Calculated properties

Calculations on the etch step (*Si)(*SiH)2SiH + H2O(g) + H2O(g) → (*Si)(*SiH)2Si(OH) + H2(g) + H2O(g) (H2O replacing H, with a second H2O as the proton's relay) on Si(110) with a single hydrogen atom chemisorbed on each first-layer silicon atom (A<sub>cell</sub> = 1.25 nm²) with r2SCAN+rVV10 (remark: its k-points omit Γ, so the gap may be too wide) yield a vacuum-aligned lowest unoccupied level of the product slab, free of gaseous products of -3.31 eV.
Calculations on the etch step (*O)3SiF + HF(g) + HF(g) → (*O)2SiF2 + *OH + HF(g) (HF breaking the Si-O back bond, with a second HF as the proton's relay) on α-cristobalite SiO<sub>2</sub>(101) surface with a coverage of 4.9 F/nm² (A<sub>cell</sub> = 1.63 nm²) with HSE06-D3(BJ)//r2SCAN+rVV10 yield a vacuum-aligned lowest unoccupied level of the product slab, free of gaseous products of -1.91 eV.